Computed values

With DFT (PBEsol), we obtain for Sc substituting for Hf in Hf2Zr3TiN6 [C2/m] (1 in 6) a density of states within about 0.4 eV of the Fermi energy of 0.357 states/eV per atom.
Calculations on Re_Ag in 3R-AgInO2 (substitution level 1/7) with r2SCAN meta-GGA yield a total spin magnetic moment of the cell of 4.074 Bohr magnetons.
Calculations on Rh_Mg in antifluorite Mg2C (Rh doping level: 2.5%) with r²SCAN50 (remark: doubtful: the cell's symmetry or starting geometry may have kept it from a lower structure) yield a calculated largest eigenvalue gap in the neighborhood of the Fermi level of 3.147 eV, a calculated HOMO-LUMO energy gap ΔE_HL of 3.147 eV, a total spin magnetic moment of the cell of 3 Bohr magnetons and a largest atomic spin magnetic moment of 1.804 Bohr magnetons.
With r2SCAN meta-GGA, we obtain for Sc6Bi3SbTe2 [C2] a formation energy from the elements of -1.07 eV atom⁻¹.
With HSE06 hybrid DFT, we obtain for V_Ni^0 (next to 6 Co, 2 Ni and 4 Ru) in monoclinic Ru2Co3Ni2 [#8] (periodic cell with 28 atoms) a density of states within about 0.4 eV of the Fermi energy of 0.391 states/eV per atom, a spin polarization near the Fermi level of -24.62 %, a total spin magnetic moment of the cell of 41.9 Bohr magnetons and a largest atomic spin magnetic moment of 2.322 Bohr magnetons.
With HSE12s, we obtain for the (010) surface of ZnGaNO [Pmc21] (16.7 Å film) (remark: doubtful: it includes the strain energy of another functional's geometry) a surface energy σ of 1.49 J/m2.
With PET-OMat-S (machine-learned potential), we obtain for rhombohedral Co2PtNi3 [#166] a formation energy from the elements of -0.04 eV atom⁻¹.
Calculations on a neutral Li vacancy in RbLiBr2 [Immm] (40-atom cell) with HSE06 hybrid DFT yield a calculated largest eigenvalue gap in the neighborhood of the Fermi level of 3.986 eV, a calculated HOMO-LUMO energy gap ΔE_HL of 1.484 eV, a total spin magnetic moment of the cell of 1 Bohr magnetons and a largest atomic spin magnetic moment of 0.373 Bohr magnetons.